DFT results

Calculations on Li2TlAlS4 [Pmn21] with hybrid DFT (HSE06) yield a theoretical E_g^dir of 2.66 eV.